DFT results

Crystal; Space group; System; Functional; Remark; γ_surf [J m⁻²]
BaAgCuSb2; P4/nmm; (100) surface, 4.7 Å film; optB88-vdW; doubtful: it includes the strain energy of another functional's geometry; 0.63
TlFe2Se2; I4/mmm; (100) slab, 5.4 Å thick; DFT-r2SCAN; -; 0.49
NiHfP; Pnma; (010) slab, 3.7 Å thick; TM; doubtful: it includes the strain energy of another functional's geometry; 2.50
CuBaSb; P63/mmc; (11-20) slab, 4.5 Å thick; DFT-r2SCAN; -; 0.64
Ca2Pd6As3; P-62m; (10-10) surface, 18.9 Å film; HSEsol; doubtful: it includes the strain energy of another functional's geometry; 0.97
Al2PdPt8; C2/m; (001) slab, 11.9 Å thick; DFT-PBEsol; -; 2.10
CuAuRb2Te2; C2/m; (100) slab, 8.0 Å thick; DFT-PBEsol; -; 0.07
Al3CuAg4; P2/m; (110) slab, 12.3 Å thick; r2SCAN+D4+SOC; doubtful: it includes the strain energy of another functional's geometry; 1.09
SnAu2Sb; R3m; (11-20) slab, 6.2 Å thick; HISS+SOC; doubtful: it includes the strain energy of another functional's geometry; 0.45
MoW2Nb; F-43m; (110) slab, 9.0 Å thick; HSE12; doubtful: it includes the strain energy of another functional's geometry; 3.45
Al5PAsSb3; R3m; (11-20) surface, 8.4 Å film; rVV10; doubtful: it includes the strain energy of another functional's geometry; 0.66
Pt2Ag3; I4/mmm; (101) surface, 11.0 Å film; DFT-HSE06; doubtful: it includes the strain energy of another functional's geometry; 1.14